Crystal  Symmetry  System  Theory  Remark  Result  measured
ordered ZnGa0.5Al0.5  C2/m, no. 12  under biaxial strain of -1.2% in the (001) plane  PET-MAD-S 1.6 (machine-learned potential)  -  strain-induced change in total energy 1.603 meV per atom; average in-plane stress (tensile positive) -1.408 GPa  -
scandium dioxide  Fm-3m, no. 225  -  MACE-MPA-0 (machine-learned potential)  -  cell volume per atom 11.3 Å^3/atom  -
Hf2Ge  I4/mcm, no. 140  uniaxially strained by +1.5% along [110]  r2SCAN+D3(BJ)+SOC  -  electronic density of states near the Fermi level (within about 0.2 eV) 0.372 states/eV per atom; strain-induced change in total energy 3.027 meV per atom; tension-positive uniaxial stress 3.289 GPa  -
ZnS  P3m1  +1% biaxial strain in the (10-10) plane  r2SCAN meta-GGA  -  c 31.43 angstrom; density ρ 4.091 g/cm^3; average nearest-neighbor distance ⟨dNN⟩ 2.337 angstrom; d_min(S–first shell) 2.336 angstrom; maximum first-shell bond length around sulfur 2.350 angstrom; ε⊥ (normal to the (10-10) plane) -0.827 %  unstrained ZnS (wurtzite, P63mc): density = 4.1 g/cm³ (synthetic)
ScPt5Sb  P4/mmm, no. 123  +3.6% strain along the [100] axis, no transverse cell relaxation  LAK  -  electronic density of states near the Fermi level (within about 0.2 eV) 0.166 states/eV per atom  -
AuIn2  Pnma, no. 62  (100) plane strained biaxially by +1.6%, remaining dimensions unchanged  r2SCAN meta-GGA  -  theoretical band gap 0.00 eV  unstrained AuIn2 (Fm-3m): band gap = 0 eV (a metal, no gap)
ordered CuIn0.5Al0.5STe0.5Se0.5  P1, no. 1  -  HSE06 hybrid DFT  -  theoretical band gap 1.65 eV  -
C10H8Cl2CuI2N2  P-1, no. 2  +1.5% strain along the [100] axis, no transverse cell relaxation  r2SCAN meta-GGA  doubtful  CBM effective mass 3.20 m_0  -
CaZnGe  P63/mmc, no. 194  -  PET-OMAD-S (machine-learned potential)  -  GH 41.42 GPa; VRH-averaged elastic modulus E 98.52 GPa; elastic modulus C11 152.1 GPa; elastic modulus C12 31.09 GPa; elastic modulus C13 29.07 GPa; elastic modulus C33 52.73 GPa  -
Y4Sb3Te  Pmm2  -  BEEF-vdW  -  electronic density of states near the Fermi level (within about 0.2 eV) 0.367 states/eV per atom  -
Nb6FeSb2  P-62m, no. 189  -  DFT (PBEsol)  -  electronic density of states near the Fermi level (within about 0.2 eV) 0.725 states/eV per atom  -
Pb4ZnS4Se  R3m, no. 160  -  HSE06 hybrid DFT  -  density ρ 7.219 g/cm^3; average nearest-neighbor distance ⟨dNN⟩ 2.788 angstrom; a 4.110 angstrom; c 51.95 angstrom; mean distance d_avg of the 6 nearest atoms from the Zn site 2.756 angstrom  -
PPbF7  P-1  -  DFT-LDA  -  theoretical band gap 5.51 eV  -
PbPtO3  Cmcm, no. 63  -  DFT (PBEsol)  -  GH 49.06 GPa; VRH-averaged elastic modulus E 130.6 GPa; vt (polycrystal) 2.056 km s⁻¹; Debye temperature (elastic) 292.8 K  -
Fe3Al  Fm-3m  -  r2SCAN meta-GGA  doubtful  cell volume per atom 12.1 Å^3/atom  -
TiV3C3  R3m  +3% biaxial strain in the (0001) plane  r2SCAN+rVV10  -  electronic density of states near the Fermi level (within about 0.2 eV) 0.661 states/eV per atom  -
AgCu2Sn4  C2/m, no. 12  -  HSE06 hybrid DFT  -  Debye temperature (elastic) 196.8 K  -
ScPt6Ag  P4/mmm  -  optB88-vdW  -  electronic density of states near the Fermi level (within about 0.2 eV) 0.954 states/eV per atom  -
WNb2Ge2Si4  C2/m, no. 12  -  PET-MAD-S 1.6 (machine-learned potential)  -  GH 144.4 GPa; VRH-averaged elastic modulus E 333.1 GPa; ν_VRH 0.153; isotropic aggregate VP 6.688 km s⁻¹; vt (polycrystal) 4.280 km s⁻¹; Debye temperature (elastic) 571.8 K  -
α-krypton difluoride  -  at a pressure of 2 GPa  HSE06+D3  doubtful  hole conductivity effective mass (directional harmonic mean) 2.655 m_0  -
RbLiAuBr4  Pmmm  -  MACE-MPA-0 (machine-learned potential)  -  lowest zone-centre optic mode frequency (negative when imaginary) -148.8 cm⁻¹  -
MgNiC2  P4/nmm  -  DFT (PBEsol)  -  cell volume per atom 10.2 Å^3/atom  -
rutile ruthenium dioxide  -  -  optB88-vdW  -  electronic density of states near the Fermi level (within about 0.2 eV) 0.595 states/eV per atom  -
Ca3Cu7MgZn  R-3m, no. 166  R-3m atomic arrangement with 0% mixed pairs  DFT (PBEsol)  -  cell volume per atom 16.5 Å^3/atom  -